At the r2SCAN meta-GGA level, Y$_3$Si$_4$ in No. 63 shows a CIELAB lightness L* of 77, a CIELAB red-green coordinate a* of 3, a b* value of 0.00 and a metric chroma C*$_{ab}$ of 3.
At the r2SCAN+rVV10 level, Cu$_3$Te$_4$ in No. 12 shows an ε$_2$^inter(0.5 eV) of 57, an ε$_2$^inter(0.75 eV) of 42, an ε$_2$^inter(1 eV) of 31, an ε$_2$^inter(1.25 eV) of 23, an ε$_2$^inter(1.5 eV) of 19 and an ε$_2$^inter(2 eV) of 11.
At the r2SCAN+U level, AcCr$_4$Am$_3$O$_{12}$ in No. 6 shows an atomic volume of 11.7 Å^3/atom.
At the r2SCAN meta-GGA level, Ni$_3$Si$_2$ in No. 62 shows a real part of the dielectric function at 633 nm of -5.0 and an imaginary part of the dielectric function at 633 nm of 15.
According to r2SCAN+rVV10, CuMo$_6$Te$_6$ in No. 5 has a total DOS at the Fermi energy calculated with SOC of 0.34 per eV per atom.
According to r2SCAN+rVV10 shifted to the HSE06 gap, SrInP in P3m1 has a theoretical energy difference ΔE (absorption onset minus band gap) of 0.34 eV, a photon energy at which the direct absorption coefficient reaches 10 μm⁻¹ of 2.02 eV, a linear absorption coefficient (direct transitions, 589 nm) of 12 per μm and a η$_{max}$ of an ideal 0.5 μm thick solar cell (direct transitions only) of 21.7 %.
At the r2SCAN meta-GGA level, Ti6FeCo in Amm2 shows a nearest-neighbour bond length d(Ti–Co) of 2.41 angstrom and a nearest-neighbour bond length d(Ti–Fe) of 2.42 angstrom.
According to r2SCAN+rVV10, CsKCa$_2$As$_2$ in No. 99 has an energy above the hull (EAH) of 13 meV/atom, a cohesive energy per atom of 3.09 eV per atom and a ρ of 3.20 g cm⁻³.